r²SCAN, with independent particles gives LaSiO (space group R-3m) (gap: own) a thickness needed to block 193 nm light to OD 3 of 63 nm, a thin-film refractive index (n) at λ = 193 nm of 1.82 and a k_film(193 nm) of 1.70.
r2SCAN meta-GGA gives ScIr3H (space group Pm-3m) a K0 of 261 GPa.
r²SCAN+rVV10, without spin-orbit coupling, over all directions gives NaAgGaAlO4 (space group Pc) an electron effective mass of 0.39 m₀.
HSE06 hybrid DFT predicts that ordered Mg0.5Cd0.5S (space group I-42d) has a calculated minimum direct band gap of 3.23 eV and a calculated band-gap energy (incl. SOC) of 3.21 eV.
DFT (PBEsol) gives ScCuGa4 (space group I4/mmm) a calculated density of 6.94 g/cc, a ΔE vs. competing phases of 21 meV/atom and an electronic DOS g(EF) of 0.30 per eV per atom.
r²SCAN+U predicts that CoAl(BO3)2 (space group P2/c) has a formation energy of -2.5 eV/atom.
DD-r²SCANH with spin-orbit coupling gives Ti(SeO3)2 (space group Pa-3) an energy by which the lowest direct gap exceeds the band gap with the DD-r2SCANH functional of 0.00 eV.
r²SCAN+U+rVV10 predicts that WCl3 (space group P6_3/mcm) has a cell volume per atom of 25 Å3/atom.
r²SCAN+rVV10 gives InAl3As4 (space group P-43m) an elastic shear modulus of 40 GPa and a Young modulus of 101 GPa.
r²SCAN with the gap of G0W0 from r²SCAN, with independent particles gives Pd2ZrS4 (space group I4_1/a) (gap: G0W0, wavelength: 248, period: 100, width: 30, height: 150) a thin-film refractive index (n) at λ = 248 nm of 2.74 and a k_film(248 nm) of 2.16.
strained cells' levels (r²SCAN, without spin-orbit coupling) gives CdAlBiTe (space group R3m) (temperature: 600, bands: hse06, carriers: holes, doping: 19) a hole deformation potential of 2.6 eV.
phonons at Γ and the response to a field (r²SCAN+rVV10) gives NaPbLaTe3 (space group Imm2) (temperature: 600, bands: hse06, carriers: holes, doping: 19) a low-frequency dielectric constant used as input to AMSET of 28.5 and an effective PO phonon energy ħω_PO of 16 meV.